Calculations on Ga3AlN3As in P3m1, No. 156 (+3.6% shear strain between [1-100] and [11-20]) with PBEsol yield a lowest zone-center optical phonon frequency (negative if imaginary) of 48.72 cm-1.
Calculations on intermetallic AgCu2AuSn2 in I4mm, No. 107 (+1.8% shear strain between [110] and [001]) with PBEsol yield a lowest zone-center optical phonon frequency (negative if imaginary) of 47.97 cm-1.
With rVV10, we obtain for TiSn3S3Se5 in P3m1, No. 156 a lowest zone-center optical phonon frequency (negative if imaginary) of -26.11 cm-1.
Calculations on AgCu2Al in I-4m2 with EAM (force field) yield a lowest zone-center optical phonon frequency (negative if imaginary) of 119.9 cm-1.
Calculations on hafnium tantalum germanide (HfTaGe) in Fmmm, No. 69 with MACE-MPA-0 (machine-learned potential) yield a lowest zone-center optical phonon frequency (negative if imaginary) of 64.07 cm-1.
With PET-OMat-S (machine-learned potential), we obtain for Ga2Al3As4N in R3m, No. 160 a lowest zone-center optical phonon frequency (negative if imaginary) of 44.03 cm-1.
With LDA, we obtain for silver gold sulfide (AgAuS2) in C2/m, No. 12 (+2% uniaxial strain along [100]) a lowest zone-center optical phonon frequency (negative if imaginary) of 54.16 cm-1.
Calculations on titanium tantalum nitride (Ti3TaN) in Pm-3m, No. 221 with vdW-DF-cx yield a lowest zone-center optical phonon frequency (negative if imaginary) of 184.8 cm-1.
With PET-OMAD-S (machine-learned potential), we obtain for Pb5SSe3Te in R3m a lowest zone-center optical phonon frequency (negative if imaginary) of 30.63 cm-1, an orientation-averaged phonon thermal conductivity at 300 K of 1.038 W/m-K, a basal-plane (⊥ c) lattice thermal conductivity at T = 300 K of 1.013 W/m-K, a c-axis component of the lattice thermal conductivity tensor at 300 K of 1.087 W/m-K and an average lattice thermal conductivity of the isotopically pure crystal at 300 K of 1.039 W/m-K.
With HSE06, we obtain for CaRhMnSi2 in I-4m2 (remark: doubtful) a lowest zone-center optical phonon frequency (negative if imaginary) of 167.6 cm-1.
With PBEsol, we obtain for Ba2Zn4AlGaGe2 in Amm2, No. 38 (on the lattice of Ba2Zn4AlGaSn2) a lowest zone-center optical phonon frequency (negative if imaginary) of 44.75 cm-1.
When unstrained Al2TiO5 (Cmcm) is measured, the refractive index is 2.06 (at 589 nm, greatest principal value). Calculations on beta-aluminium titanate (+2% uniaxial strain along [001]) with r2SCAN yield a lowest zone-center optical phonon frequency (negative if imaginary) of 137.1 cm-1, a ⟨ε∞⟩ of 3.853 and a long-wavelength refractive index n∞ averaged over polarisation directions of 1.963.
Calculations on Ir2PdLi3 in Cmmm (on the lattice of Ir2PdZn3) with SevenNet-0 (machine-learned potential) yield a lowest zone-center optical phonon frequency (negative if imaginary) of 37.67 cm-1.
Calculations on NaGeP in R3m, No. 160 with PBEsol yield a lowest zone-center optical phonon frequency (negative if imaginary) of 104.5 cm-1, a ⟨ε∞⟩ of 10.63 and a long-wavelength refractive index n∞ averaged over polarisation directions of 3.261.
Calculations on InAl3As4 in I-42m with r2SCAN yield a lowest zone-center optical phonon frequency (negative if imaginary) of 84.25 cm-1, an orientation-averaged phonon thermal conductivity at 300 K of 27.90 W/m-K, a basal-plane (⊥ c) lattice thermal conductivity at T = 300 K of 29.27 W/m-K, a c-axis component of the lattice thermal conductivity tensor at 300 K of 25.15 W/m-K and an average lattice thermal conductivity of the isotopically pure crystal at 300 K of 27.98 W/m-K.
With PBEsol, we obtain for AuNi2Zn in I-4m2 a lowest zone-center optical phonon frequency (negative if imaginary) of 129.6 cm-1, an e-ph resistivity at 300 K (I ∥ ab) of 8.126 μΩ cm, a c-axis electron-phonon resistivity at 300 K of 6.312 μΩ cm, a dimensionless electron–phonon coupling λel-ph of 0.120 and a conduction-electron mean free path at 300 K of 13.74 nm.
With HSE12s, we obtain for intermetallic Mg4Co in I4/m, No. 87 a lowest zone-center optical phonon frequency (negative if imaginary) of 158.0 cm-1.
Calculations on intermetallic Ni5Al3 in Cmmm, No. 65 with CHGNet 0.3.0 (machine-learned potential) (remark: doubtful: it relaxed to a cell whose proportions differ from the given one's by over 8%) yield a lowest zone-center optical phonon frequency (negative if imaginary) of 83.11 cm-1.
Calculations on InGa3P3Bi in R3m with GFN1-xTB (tight binding) yield a lowest zone-center optical phonon frequency (negative if imaginary) of 27.97 cm-1.
Calculations on intermetallic Ti4Fe in I4/m, No. 87 (+1.6% biaxial strain in the (001) plane, other dimensions held) with EAM (force field) yield a lowest zone-center optical phonon frequency (negative if imaginary) of 130.8 cm-1.
With r2SCAN, we obtain for calcium peroxide (CaO2) in Immm, No. 71 a lowest zone-center optical phonon frequency (negative if imaginary) of 231.0 cm-1.
Calculations on zinc germanide (Zn5Ge) in C2/m, No. 12 with HSE06 yield a lowest zone-center optical phonon frequency (negative if imaginary) of 69.03 cm-1.
With PBEsol, we obtain for zirconium titanium silicide (ZrTiSi) in I4/mmm, No. 139 (-1.2% biaxial strain in the (001) plane) a lowest zone-center optical phonon frequency (negative if imaginary) of 143.7 cm-1.
With PBEsol, we obtain for barium scandium vanadium oxide (Ba2ScVO6) in Fm-3m, No. 225 a lowest zone-center optical phonon frequency (negative if imaginary) of 103.6 cm-1, a ⟨ε∞⟩ of 6.633, an orientation-averaged phonon thermal conductivity at 300 K of 4.531 W/m-K, an average lattice thermal conductivity of the isotopically pure crystal at 300 K of 4.537 W/m-K, a long-wavelength refractive index n∞ averaged over polarisation directions of 2.575 and a double refraction (ne − no) of 0.000.